[PBE] rhombohedral InNaO2 (space group R-3m, rhombohedral), under biaxial strain of +0.8% in the (0001) plane (remark: doubtful): reciprocal of the direction-averaged inverse hole effective mass = 1.706 m0
[r²SCAN] Cd3Zn3S5Te (space group P3m1): reciprocal of the direction-averaged inverse hole effective mass = 0.318 m0